[ωB97M-V/C-PCM//B3LYP-D4 with no outer waters and a literature proton hydration energy] the aqueous equilibrium [Ba(C3H3O4)(H2O)8]⁺ ⇌ [Ba(C3H2O4)(H2O)8] + H⁺, ligand, in any protonation state: malonate (remark: the same calculation in ωB97M-V/SMD missed its lab check): negative base-10 logarithm of the acid dissociation constant at 25 °C = 6.7
[PBE0-D3(BJ)/SMD//B3LYP-D4 with 12 explicit outer waters] the aqueous equilibrium [La(C2O4)(H2O)6]⁺ ⇌ [La(C2O4)(OH)(H2O)5] + H⁺, ligand, in any protonation state: oxalate (remark: the same calculation in ωB97M-V/SMD missed its lab check; the method's mean absolute error on like measurements is 2.2 log units): negative base-10 logarithm of the acid dissociation constant at 25 °C = 7.8
[r²SCAN-D4/SMD//B3LYP-D4 with 12 explicit outer waters] aqueous acid–base equilibrium [Zr(C6H5O7)(OH)(H2O)4] ⇌ [Zr(C6H5O7)(OH)2(H2O)2]⁻ + H⁺ + H2O, ligand, in any protonation state: citrate (remark: the same calculation in ωB97M-V/SMD missed its lab check; the method's mean absolute error on like measurements is 2.6 log units): negative base-10 logarithm of the acid dissociation constant at 25 °C = 1.3
[DLPNO-CCSD(T)/CBS//B3LYP-D4 plus ωB97M-V/SMD solvation with no outer waters and a literature proton hydration energy] solution-phase equilibrium [Zr(C2O4)(H2O)6]²⁺ ⇌ [Zr(C2O4)(OH)(H2O)4]⁺ + H⁺ + H2O (solvent: water), ligand, in any protonation state: oxalate (remark: the same calculation in ωB97M-V/SMD missed its lab check; the method's mean absolute error on like measurements is 4.4 log units): negative base-10 logarithm of the acid dissociation constant at 25 °C = -4.3
[DLPNO-CCSD(T)/CBS//B3LYP-D4 plus ωB97M-V/SMD solvation with no outer waters and a literature proton hydration energy] solution-phase equilibrium [In(C2HO4)(H2O)5]²⁺ ⇌ [In(C2O4)(H2O)4]⁺ + H⁺ + H2O (solvent: water), ligand, in any protonation state: oxalate (remark: the same calculation in ωB97M-V/SMD missed its lab check; the method's mean absolute error on like measurements is 4.4 log units): negative base-10 logarithm of the acid dissociation constant at 25 °C = -6.2
[LC-ωPBE-D3(BJ)/SMD//B3LYP-D4 with no outer waters and a literature proton hydration energy] equilibrium between [Ce(NO3)(H2O)8]³⁺ and [Ce(NO3)(OH)(H2O)6]²⁺ + H2O + H⁺ in water, ligand, in any protonation state: nitrate (remark: the same calculation in ωB97M-V/SMD missed its lab check; the method's mean absolute error on like measurements is 4.1 log units): negative base-10 logarithm of the acid dissociation constant at 25 °C = -13.2
[PBE0-D3(BJ)/SMD//B3LYP-D4 with 12 explicit outer waters] H⁺ release from aqueous [La(C2H6O7P2)(H2O)6]⁺ with elimination of H2O to form dissolved [La(C2H5O7P2)(H2O)5], ligand, in any protonation state: 1-hydroxyethane-1,1-diphosphonate (remark: the same calculation in ωB97M-V/SMD missed its lab check; the method's mean absolute error on like measurements is 2.2 log units): negative base-10 logarithm of the acid dissociation constant at 25 °C = 5.4
[ωB97M-V/SMD//B3LYP-D4 with 12 explicit outer waters] the aqueous equilibrium [Cd(C2H7O7P2)(H2O)4]⁺ ⇌ [Cd(C2H6O7P2)(H2O)4] + H⁺, ligand, in any protonation state: 1-hydroxyethane-1,1-diphosphonate (remark: this method missed its lab check; the method's mean absolute error on like measurements is 1.6 log units): negative base-10 logarithm of the acid dissociation constant at 25 °C = -3.0, standard Gibbs free energy of reaction at 25 °C = -17.0 kJ/mol